First-principles data

r2SCAN ΔSCF on r2SCAN+rVV10 geometries gives a Sn atom (in I3Sn; bonded to 3 I, and to 2 O of the surface) of the adsorbed product of the step O-H* + SnI4 → O-SnI3* + HI on hydroxylated wz-ZnO(0001) (5.6 μ-OH nm⁻²) (at a coverage of 0.92/nm²) (remark: its lab check passed, but had no case like this; the slab has an unscreened polarization field; the slab's own field lowers the top's lines by roughly 0.2 eV against the substrate's; its calibration, in a metal, may not carry over; the product may have lower forms; less sure, as electrons probably drifted into a level that the hole pulls down) a Sn 3d5/2 core-level binding energy (CLBE, from the surface's pre-adsorption vacuum level, aligned to one measured peak) of 490.40 eV.